DFT results

HCl on η2-CuAl(001) with mixed Al/Cu termination (cell axes ordered b < c < a) by rev-vdW-DF2 → shortest bond from adsorbate Cl to surface Al 2.72 Å, Cl-H bond length within the adsorbate 1.36 Å